Simulation summary

HSE06+D3 predicts that As$_{2}$B$_{3}$P (Cmc2$_{1}$) has a calculated band gap of 1.7 eV.
HSE06 predicts that brucite (H$_{2}$MgO$_{2}$) has a calculated band gap of 6.5 eV.
HSE06 predicts that BiCuO$_{2}$ (P2$_{1}$/m) has a calculated band gap of 2.1 eV.
HSE06 predicts that InKMo$_{3}$O$_{8}$ (P6$_{3}$mc) has a calculated band gap of 1.8 eV.